Simulation summary

substitutional Si on the C site near the SiO₂/4H-SiC(112̄0) interface (4-fold Si-coordinated site in 4H-SiC, 0.5 Å away from interface 1) was studied in r2SCAN (remark: one site in one model; a metastable level in HSE06; includes a wider rearrangement of the stack; involves a charge that breaks a bond of the interface's own; the same calculation in HSE06 missed its lab check), where its defect level (+2/+1) above E_V of 4H-SiC equals 0.18 eV, its defect level (+1/0) above E_V of 4H-SiC equals 0.61 eV, its defect level (0/-1) above E_V of 4H-SiC equals 2.38 eV and its defect level (-1/-2) above E_V of 4H-SiC equals 2.48 eV.
Within RPBE ΔSCF on r2SCAN+rVV10 geometries, an O atom (in CH3O; bonded to C, and to Ta of the surface) of reacted SiMe3(OMe) (split into C3H9Si (on N) and CH3O (on Ta)) on structurally distorted (100)-oriented cubic TaN with a bare surface (surface concentration Γ = 0.65 nm⁻²) (remark: not checked against measurements; the thin slab distorts; the surface is metastable, as it has a lower form; the slab is probably too thin, so it may be 0.4 eV off; other products may be lower) is found to have a core-level O 1s binding-energy shift (relative to O bonded to C and Si in gaseous SiMe3(OMe), after adding the adsorbate-free surface's work function) of -2.80 eV.
Within r2SCAN+rVV10//rev-vdW-DF2, H₂(a) → 2 H(a) over Ir(211) predosed with H to 9.1 atoms/nm² (surface cell area 1.09 nm²) (remark: the same calculation in rev-vdW-DF2 missed its lab check on clean surfaces' barriers; a stray imaginary mode, so a lower structure may lie near; the saddle is mainly another motion than the bond's breaking) is found to have a barrier height from the adsorbed reactant to the transition state of 0.04 eV, a reverse activation energy relative to the separately adsorbed products of 1.14 eV and a transition-state energy relative to the gas-phase reactant of -0.03 eV.
Within r2SCAN-D4//ωB97X-D3(BJ), the gas-phase dissociative electron attachment e⁻ + Co(vtms)(CO)2(NO) → Co(vtms)(CO)(NO)⁻ + CO (vtms: vinyltrimethylsilane) (remark: not checked against measurements; the double hybrid and the other functionals disagree) is found to have a thermodynamic threshold energy at 0 K of 0.18 eV.
Within r2SCAN, a dangling bond on a Ge atom bound to three Si atoms in the vicinity of the unstrained Si₀.₇₅Ge₀.₂₅(001)–SiO₂ interface (0.5 Å into the Si0.75Ge0.25 from interface 2, total charge 0, reaction: Ge• + HF → Ge-F + H) (remark: one path at one site in one model; not checked against measurements) is found to have a reaction energy for infinitely separated reactants and products of 1.10 eV.
a near-interface O vacancy with incorporated H in the Si₄O₅N₂/Si(001) stack (0.6 Å from interface 2 on the Si side) was studied in HSE06 (remark: one site in one model; this method missed its lab check), where its energy of the 0/-1 charge transition level above the valence-band maximum of silicon equals 1.03 eV.
A knocked-on oxygen atom in indium gallium zinc oxide (layered, Ga/Zn-ordered structure, axes b < a < c, bonded to 2 Ga and 2 Zn, 182-atom cell at 0 K, kicked about 3° off [010], 33° from pointing at a bonded neighbour, on a line that passes 0.2 Å from the O atom 3.3 Å ahead, one trajectory after a recoil of 17.2 eV) was studied in HSE06 on r2SCAN geometries (remark: not checked against measurements), where its E_stored (relaxed defect configuration) equals 5.93 eV.
Within ωB97M-V//r2SCAN+rVV10, W(NtBu)2(NMe2)2 adsorbed on bare Si0.5Ge0.5(100), with buckled dimers (p(2×2)) (molecular adsorption, coverage 0.41 nm⁻²) (remark: the same calculation in r2SCAN+rVV10 missed its lab check; partly dissociated, with a bond stretched by over 18%; one random arrangement of the alloy) is found to have an electronic adsorption energy ΔE_ads, exothermic negative of -3.50 eV.